Compound; Symmetry; Theory; Result
geikielite (MgTiO3); R-3; r²SCAN; "hole eff. mass (ab plane) 3.7 m_0; hole effective mass along c 5.0 m_0"
C9H7AgBF4N7; P21/m; r2SCAN+rVV10; effective hole mass parallel to b 1.5 m_0
Ba4Sb2O; I4mm; r2SCAN+rVV10; "hole eff. mass (ab plane) 0.25 m_0; hole effective mass along c 2.7 m_0"
Sr2Cu(BO3)2; C2/m; r²SCAN; "effective hole mass parallel to b 3.6 m_0; hole mass 4° off the ab-plane normal 16 m_0"
lithium thallium iridium fluoride LiTlIrF6; C2/c; r²SCAN; "m*h (10° off [10−1]) 9.6 m_0; effective hole mass parallel to b 27 m_0"
lead scandium plutonium oxide PbScPuO6; P-31c; r²SCAN; "hole eff. mass (ab plane) 19 m_0; hole effective mass along c 1.1 m_0"
C-type AlP3O9; Cc; r²SCAN; "effective mass of holes at 19° to the bc-plane normal 4.9 m_0; m* of holes at 19° from the c-axis 30 m_0"
barium rhodium oxide Ba2RhO5; Pnma; r²SCAN; "effective hole mass parallel to b 6.0 m_0; mh* along a 12 m_0; hole effective mass along c 13 m_0"